{"compound": "FeO4U", "space_group": "I4_1/amd", "method": "r²SCAN+U", "density [g/cm3]": 7.46, "formation energy with respect to competing phases [meV/atom]": 63}
{"compound": "Fe3O6Ti", "space_group": "P1", "method": "r²SCAN+U", "density [g/cm3]": 4.87}
{"compound": "RuSiSm", "space_group": "P4/nmm", "method": "DFT (r2SCAN)", "density [g/cm3]": 7.72, "formation energy with respect to competing phases [meV/atom]": -31, "density of states at the Fermi level [per eV per atom]": 0.75}
{"compound": "Rh2TaZn", "space_group": "Fm-3m", "method": "DFT (r2SCAN)", "density [g/cm3]": 12.87, "cohesive energy [eV/atom]": 5.68, "density of states at the Fermi level [per eV per atom]": 0.67}
{"compound": "2H-NaS2Ta", "method": "DFT (r2SCAN)", "density [g/cm3]": 6.30, "formation energy with respect to competing phases [meV/atom]": -44, "cohesive energy [eV/atom]": 5.11}
{"compound": "SrPtGeSb2", "space_group": "I4mm", "method": "r²SCANh", "density [g/cm3]": 8.12}
{"compound": "H5Li3N2", "space_group": "P1", "method": "DFT (r2SCAN)", "density [g/cm3]": 1.03, "formation energy with respect to competing phases [meV/atom]": 47, "cohesive energy [eV/atom]": 3.10}
{"compound": "Cl4CsGa", "space_group": "P2_1/m", "method": "optB86b-vdW", "density [g/cm3]": 3.10}
{"compound": "B3NiW3", "space_group": "Cmcm", "method": "DFT (r2SCAN)", "density [g/cm3]": 14.85, "formation energy with respect to competing phases [meV/atom]": -8, "cohesive energy [eV/atom]": 7.17, "density of states at the Fermi level [per eV per atom]": 0.28}
{"compound": "Mg3P2", "space_group": "Ia-3", "lab value": "density = 2.06 g/cm³ (anti-Mn2O3 type, 298 K)", "method": "DFT (r2SCAN)", "density [g/cm3]": 2.07, "formation energy with respect to competing phases [meV/atom]": -212, "cohesive energy [eV/atom]": 3.20}
{"compound": "Cs2NaCmCl6", "space_group": "Fm-3m", "method": "r²SCAN+rVV10", "density [g/cm3]": 4.00, "formation energy with respect to competing phases [meV/atom]": -12, "cohesive energy [eV/atom]": 3.94}
{"compound": "RbNiBi3", "space_group": "P63/mmc", "method": "r²SCAN+rVV10", "density [g/cm3]": 8.46, "formation energy with respect to competing phases [meV/atom]": 93, "cohesive energy [eV/atom]": 2.81, "density of states at the Fermi level [per eV per atom]": 0.49}
{"compound": "Cl6InTa", "space_group": "C2/c", "method": "r²SCAN+rVV10", "density [g/cm3]": 4.09, "formation energy with respect to competing phases [meV/atom]": 9, "cohesive energy [eV/atom]": 3.89}
{"compound": "Cu3FeO4", "space_group": "P2_1/m", "method": "DFT (r2SCAN)", "density [g/cm3]": 5.99, "formation energy with respect to competing phases [meV/atom]": 70, "cohesive energy [eV/atom]": 4.40}
{"compound": "orthorhombic Br3CsPb", "space_group": "Pnma", "lab value": "density = 4.87 g/cm³ (orthorhombic, 300 K)", "method": "DFT-PBE", "density [g/cm3]": 4.76, "formation energy with respect to competing phases [meV/atom]": -17, "cohesive energy [eV/atom]": 2.89}
{"compound": "STe3Zn4", "space_group": "P-43m", "method": "r²SCAN+rVV10", "density [g/cm3]": 5.45, "formation energy with respect to competing phases [meV/atom]": 45, "cohesive energy [eV/atom]": 2.76}
{"compound": "Mn2Pt2SbTe", "space_group": "P-4m2", "method": "DFT (r2SCAN)", "density [g/cm3]": 10.12, "formation energy with respect to competing phases [meV/atom]": 87, "cohesive energy [eV/atom]": 4.32, "density of states at the Fermi level [per eV per atom]": 0.18}
{"compound": "Co4FeSc", "space_group": "F-43m", "method": "DFT (r2SCAN)", "density [g/cm3]": 7.37, "cohesive energy [eV/atom]": 4.74, "density of states at the Fermi level [per eV per atom]": 0.929}
{"compound": "HfGe2O6", "space_group": "P42/mnm", "method": "DFT-PBE", "density [g/cm3]": 7.17, "cohesive energy [eV/atom]": 5.76}
{"compound": "Al4Hg2Po3Te5", "space_group": "Pm", "method": "r²SCAN+rVV10", "density [g/cm3]": 6.34, "formation energy with respect to competing phases [meV/atom]": 37, "cohesive energy [eV/atom]": 2.93}
{"compound": "Ge2K2O5", "space_group": "P1", "method": "DFT (r2SCAN)", "density [g/cm3]": 3.21, "cohesive energy [eV/atom]": 4.47}
{"compound": "AgIO3", "space_group": "I4/m", "lab value": "AgIO3 (orthorhombic, Pca21): density = 5.89 g/cm³", "method": "DFT (r2SCAN)", "density [g/cm3]": 5.28, "cohesive energy [eV/atom]": 2.76}
{"compound": "CLu2Sb", "space_group": "P6_3/mmc", "method": "DFT (r2SCAN)", "density [g/cm3]": 9.95, "formation energy with respect to competing phases [meV/atom]": 25, "cohesive energy [eV/atom]": 5.54, "density of states at the Fermi level [per eV per atom]": 0.26}
{"compound": "Br6DyK2Li", "space_group": "R3", "method": "r²SCAN+rVV10", "density [g/cm3]": 3.66, "formation energy with respect to competing phases [meV/atom]": 71}
{"compound": "Fe7NiRh", "space_group": "P1", "method": "DFT (r2SCAN)", "density [g/cm3]": 8.46, "formation energy with respect to competing phases [meV/atom]": 28, "cohesive energy [eV/atom]": 4.83, "density of states at the Fermi level [per eV per atom]": 0.49}
{"compound": "Ca3CuLa", "space_group": "Cmcm", "method": "DFT (r2SCAN)", "density [g/cm3]": 2.96, "formation energy with respect to competing phases [meV/atom]": 18, "cohesive energy [eV/atom]": 2.86, "density of states at the Fermi level [per eV per atom]": 1.00}
{"compound": "Cs3Cu3Sb2", "space_group": "R-3m", "method": "r²SCAN+rVV10", "density [g/cm3]": 5.12, "formation energy with respect to competing phases [meV/atom]": 112, "cohesive energy [eV/atom]": 2.82}
{"compound": "AuRbTe2", "space_group": "P4/mbm", "method": "r²SCAN+rVV10", "density [g/cm3]": 6.42, "formation energy with respect to competing phases [meV/atom]": -23, "cohesive energy [eV/atom]": 3.01}
{"compound": "ScBeB", "space_group": "P63/mmc", "method": "DFT (r2SCAN)", "density [g/cm3]": 3.09, "cohesive energy [eV/atom]": 5.07, "density of states at the Fermi level [per eV per atom]": 0.386}
{"compound": "Cl6GeH2Si", "space_group": "Cm", "method": "r²SCAN+rVV10", "density [g/cm3]": 1.98, "cohesive energy [eV/atom]": 3.15}
{"compound": "Te3Tl5", "space_group": "I4/mcm", "lab value": "density = 9.29 g/cm³ (Cr5B3 type, X-ray density, X-ray diffraction)", "method": "DFT (r2SCAN)", "density [g/cm3]": 8.87, "formation energy with respect to competing phases [meV/atom]": -12, "cohesive energy [eV/atom]": 2.50, "density of states at the Fermi level [per eV per atom]": 0.32}
{"compound": "CaLa2Pt2", "space_group": "P4/mbm", "method": "DFT-PBE", "density [g/cm3]": 8.76, "formation energy with respect to competing phases [meV/atom]": 4, "cohesive energy [eV/atom]": 5.24, "density of states at the Fermi level [per eV per atom]": 0.81}